[r2SCAN + a Boltzmann size-effect model] CaNi2Si2 (space group I4/mmm), (101) top surface, current along [010], single crystal with fully diffuse surfaces (remark: not checked against measurements; its bulk resistivity comes from a calculation that missed its lab check): thin-film resistivity at 295 K (5 nm thick) = 23.0 μΩ cm, thin-film resistivity at 295 K (10 nm thick) = 18.3 μΩ cm, thin-film resistivity at 295 K (20 nm thick) = 15.8 μΩ cm